Calculated properties

Task: estimate the rev-vdW-DF2 result for an ordered monolayer of the carboxylic acid C12H24O3 (R-COOH → RCOO* + ½ H2, R = 11-hydroxyundecyl) on bare Ni(111) (3.85 molecules per nm², 1 per cell) (remark: not checked against measurements; uncertain by about 0.2 μB).
Answer: Δμ_spin of the ferromagnetic slab (coated − uncoated) 0.1 μB per molecule